At the r2SCAN+rVV10 level, Ba₂CrO₆Sb (No. 187) shows a ρ of 6.49 g/cm3, an energy above the lowest-energy combination of other phases of 23 meV per atom and a crystal binding energy relative to isolated atoms of 5.39 eV atom⁻¹.

At the r²SCAN level, H₈NaRe (No. 38) shows a ρ of 4.06 g/cm3 and a crystal binding energy relative to isolated atoms of 2.78 eV atom⁻¹.

At the r2SCAN+U+rVV10 level, CuF₆V (No. 14) shows a V/N of 11.7 Å³/atom.

At the r2SCAN+rVV10 level, Sb2Te2S (P-3m1) shows a ρ of 5.83 g/cm3, an energy above the lowest-energy combination of other phases of 4 meV per atom and a crystal binding energy relative to isolated atoms of 2.92 eV atom⁻¹.

At the r²SCAN level, Bi₃Cd₃La (No. 160) shows a formation energy per atom of -0.34 eV atom⁻¹.

At the r2SCAN+rVV10 level, PdS₅Ta₂ (No. 12) shows a V/N of 18.8 Å³/atom.

According to r2SCAN+rVV10, AlCdF₆Li (No. 149) has a formation energy per atom of -3.16 eV atom⁻¹.

According to r²SCAN, FeNaNi₂O₆ (No. 1) has a ρ of 4.13 g/cm3, an energy above the lowest-energy combination of other phases of 40 meV per atom and a crystal binding energy relative to isolated atoms of 4.49 eV atom⁻¹.